Calculated properties

transition-state theory on r2SCAN+rVV10 (no better than guessing on published processes) run on bare Co(0001) vs. methylated amorphous SiO₂ standing in for SiOCH, σ(Si-CH₃) = 2.8 nm⁻², σ(OH) = 1.4 nm⁻², initial uptake of tricarbonyl(trimethylenemethane)ruthenium after the inhibitor bis(dimethylamino)dimethylsilane (100 Pa; a full layer wherever it stays), P_prec = 10 Pa (remark: this method missed its lab check on sticking probabilities; first steps on ideal surfaces, not a film's selectivity; one patch of a glass that a learned potential made; the slab may have a lower form; this approach missed its lab check on selectivity; uptake on Co(0001) may be too high; uptake on SiOCH may be too high) finished: log10 of the uptake rate ratio of Co(0001) to SiOCH at 250 °C = 18.5, log10 of the uptake rate ratio of Co(0001) to SiOCH at 350 °C = 16.2